W6PtAl in Pm-3, on the lattice of Nb6PtAl by HSE12s => N(E) within ~0.2 eV of E_F 0.311 states/eV per atom